Calculated properties

amorphous Al2O3 on amorphous InGaZn4O7, O vacancy (charge 0; 0.1 Å into the amorphous Al2O3 from the interface; nearest its centre are Zn at 1.2 Å, Al at 1.9 Å and Al at 2.3 Å) in a stack by PBEsol on HSE06 geometries (remark: atoms' shifts narrowly missed their lab check; one small model of the interface; includes a wider rearrangement of the stack) -> initial-state Zn 2p binding-energy shift caused by the defect (one atom 1.2 Å from the defect's centre) 0.87 eV, initial-state Al 2p binding-energy shift caused by the defect (one atom 1.9 Å from the defect's centre) 0.28 eV, initial-state Al 2p binding-energy shift caused by the defect (one atom 2.3 Å from the defect's centre) -0.11 eV, initial-state Zn 2p binding-energy shift caused by the defect (one atom 2.3 Å from the defect's centre) 0.54 eV, initial-state O 1s binding-energy shift caused by the defect (one atom 2.4 Å from the defect's centre) -0.28 eV, initial-state O 1s binding-energy shift caused by the defect (one atom 2.5 Å from the defect's centre) 0.19 eV